Simulation summary

[scalar-relativistic r2SCAN] Mn–Re pair (neutral atoms, isolated), lowest electronic state found: energy of the next electron configuration found above the lowest (1.5 Å apart) = 0.07 eV, energy of the next electron configuration found above the lowest (1.6 Å apart) = 0.06 eV, energy of the next electron configuration found above the lowest (1.8 Å apart) = 0.28 eV, energy of the next electron configuration found above the lowest (2 Å apart) = 0.03 eV, energy of the next electron configuration found above the lowest (2.2 Å apart) = 0.18 eV
[scalar-relativistic r2SCAN] an isolated pair of neutral Kr and Au atoms, lowest electronic state found: energy of the next electron configuration found above the lowest (0.35 Å apart) = 0.50 eV, energy of the next electron configuration found above the lowest (0.4 Å apart) = 0.46 eV, energy of the next electron configuration found above the lowest (0.5 Å apart) = 0.01 eV, energy of the next electron configuration found above the lowest (0.6 Å apart) = 0.80 eV